At the GLLB-SC level, α-quartz BeF2 (P3121) shows an effective mass of electrons of 0.72 m0. At the revPBE level, orthorhombic tridymite (SiO$_{2}$) (C222$_{1}$, #20) (under uniaxial strain of +4.5% in the [010] direction) shows an effective mass of electrons of 0.56 m0. In the lab, SiO2 (amorphous) shows an electron mass of 0.5 m_e (film, tunnelling effective mass, thermally grown thin oxide, Fowler-Nordheim tunnelling). According to DFT-LDA, a sheet of ScCl3 has an effective mass of electrons of 1.64 m0. At the DFT-LDA level, SrZnSe$_{2}$ (P3m1, #156) (under 0.5 GPa) shows an effective mass of electrons of 0.11 m0. According to LDA (VWN), a 2D sheet of ReVS4 (biaxial in-plane strain ε = +2%) has an effective mass of electrons of 0.50 m0. According to GGA-PBEsol, TiSi$_{2}$O$_{6}$ (C222, #21) (remark: doubtful) has an effective mass of electrons of 3.17 m0. According to GGA-PBEsol, Na$_{2}$PtO$_{2}$ (Immm, #71) has an effective mass of electrons of 0.86 m0. At the GFN1-xTB (tight binding) level, rutile (TiO$_{2}$) shows an effective mass of electrons of 1.15 m0. As measured, TiO2 (anatase, I41/amd) has an electron mass of 1 m_e (single crystal).